Simulation summary

| Crystal | Symmetry | System | Method | Remark | Result |
|---|---|---|---|---|---|
| HfZrO4 | Cmmm | Ag on Hf's site | DD-RSH-CAM | a further charge may be stable | most positive stable charge state 1 e; lowest stable net charge -3 e |
| α-Bi2Se3 | - | Ce on Bi's site | r2SCAN+rVV10 with HSE06 band edges | a further charge may be stable; this method missed its lab check | most positive stable charge state 1 e; lowest stable net charge 0.00 e |
| luzonite Ga3AlAs4 | P-43m | Sr on Ga's site, an ordered alloy | r2SCAN with HSE06 band edges | a further charge may be stable; this method missed its lab check | most positive stable charge state 0.00 e; lowest stable net charge -1 e |
| B4C | Cm | Sn on C's site, on the 2a site with 6 B neighbours at a mean 1.74 Å | HSE06 hybrid DFT | - | most positive stable charge state 1 e |
| rutile (titanium dioxide) | - | Zn_Ti | HSE06 hybrid DFT | - | most positive stable charge state 2 e; lowest stable net charge -2 e |
| zinc-blende cadmium sulfide | F-43m | Bi_S | DD-RSH-CAM | a further charge may be stable; this method missed its lab check | most positive stable charge state 5 e; lowest stable net charge -1 e |
| ordered Ga0.75Al0.25P | P-43m | Li_i, ordered alloy | HSE06 hybrid DFT | a lower state may be missing; this method missed its lab check | most positive stable charge state 1 e; lowest stable net charge 0.00 e |
| Al7BN8 | Cm | Pt_i, ordered alloy | r2SCAN with HSE06 band edges | a further charge may be stable; a lower state may be missing | most positive stable charge state 4 e; lowest stable net charge -2 e |
| α-molybdenum ditelluride | - | Mn_i | r2SCAN+rVV10 with HSE06 band edges | a lower state may be missing; a charge may not be stable; a further charge may be stable | most positive stable charge state 1 e; lowest stable net charge 0.00 e |
| CdI2-type hafnium disulfide | - | Te_S | r2SCAN+rVV10 with HSE06 band edges | a further charge may be stable | most positive stable charge state 1 e; lowest stable net charge 0.00 e |
| ordered In0.125Al0.875N | Cm | Sr_In, ordered alloy | DD-RSH-CAM | a charge may not be stable; this method missed its lab check | most positive stable charge state 2 e; lowest stable net charge -1 e |
| zinc-blende cadmium telluride | - | Ge_Te | HSE06 hybrid DFT | a charge may not be stable; a further charge may be stable | most positive stable charge state 4 e; lowest stable net charge -2 e |